First-principles data

Task: estimate the r2SCAN result for NiAl4 in I4/m (+2.4% biaxial strain in the (001) plane).
Answer: strain normal to the (001) plane -2.404 %